DFT results

rVV10 run on C2H6N4Se2 (P21/c), at 1.5 GPa finished: mean atomic volume = 10.7 Å3/atom